{"compound": "subsurface nitrogen occupying an interstitial position in Rh(100)", "system": "most favorable subsurface site in the 2.15–4.3 Å depth range for the most weakly adsorbed atom at a coverage of 5.2 N atoms per nm² (3 per supercell), the rest left on the surface", "method": "rev-vdW-DF2", "remark": "this method missed its lab check on pure metals", "energy referenced to nitrogen adsorbed on the surface [eV]": 2.08}
{"compound": "subsurface nitrogen occupying an interstitial position in Ru(10-10)", "system": "most favorable subsurface site in the 2.15–4.3 Å depth range for the most weakly adsorbed atom at a coverage of 4.3 N atoms per nm² (3 per supercell), the rest left on the surface", "method": "RPBE on rescaled rev-vdW-DF2 geometries", "remark": "the same calculation in rev-vdW-DF2 missed its lab check on pure metals", "energy referenced to nitrogen adsorbed on the surface [eV]": 2.49}
{"compound": "interstitial N in the subsurface region of the Mo/Si-terminated tetragonal MoSi2(110) surface", "system": "most favorable subsurface site in the 2.15–4.3 Å depth range for the most weakly adsorbed atom at a coverage of 9.3 N atoms per nm² (5 per supercell), the rest left on the surface", "method": "RPBE on rescaled rev-vdW-DF2 geometries", "remark": "the same calculation in rev-vdW-DF2 missed its lab check on pure metals; the layer reconstructs the surface, and other reconstructions may be lower; reference state: metastable, as a structure with another adatom moved lies lower", "energy referenced to nitrogen adsorbed on the surface [eV]": 2.05}
{"compound": "subsurface N_i at the Si-terminated MnP-type RhSi(011) surface", "system": "cell axes ordered b < a < c, 10.1 atoms/nm² of N (8 per cell), weakest-bound adatom at its most stable site with depth 2.15–4.3 Å, remaining adatoms on the surface", "method": "RPBE on rescaled rev-vdW-DF2 geometries", "remark": "the same calculation in rev-vdW-DF2 missed its lab check on pure metals; a whole plane shifted sideways, so it may depend on the slab's size; metastable, as a structure with a displaced host atom lies lower; reference state: metastable, as a structure with a displaced host atom lies over 1 eV lower", "energy referenced to nitrogen adsorbed on the surface [eV]": 1.26}